compound	system	method	remark	desorption energy of the etching product [eV]
α-PdCl2(110)	reaction Pd(CO)2* + 2 Cl* → Pd vacancy + PdCl2(CO)2(g) at a top Pd atom (originally bonded to 4 Cl), 1.55 nm² cell	RPBE//r2SCAN+rVV10	not checked against measurements; a state may be metastable	0.08
clean (111) surface of bixbyite In2O3	reaction InCl3(py)* + 3 H* (on O) → In vacancy holding 3 H + InCl3(py)(g) (py = pyridine) at a top In atom (originally bonded to 5 O), 1.78 nm² cell	HSE06-D3(BJ)//r2SCAN+rVV10	not checked against measurements; a state may be metastable; the last uptake includes an O atom's return to its site	2.82
chlorinated m-HfO2(-111) with 9.2 Cl/nm²	reaction HfH* + 3 Cl* → Hf vacancy + HfHCl3(g) at a top Hf atom (originally bonded to 4 O and 3 Cl), 1.31 nm² cell	HSE06-D3(BJ)//r2SCAN+rVV10	not checked against measurements; includes the strain of a crowded layer; may include a rearrangement of the surface	3.10
InF3(01-12) slab	reaction In(TMEDA)* + 3 F* → In vacancy + InF3(TMEDA)(g) (TMEDA = tetramethylethylenediamine) at a top In atom (originally bonded to 6 F), 1.17 nm² cell	rev-vdW-DF2//r2SCAN+rVV10	not checked against measurements	4.14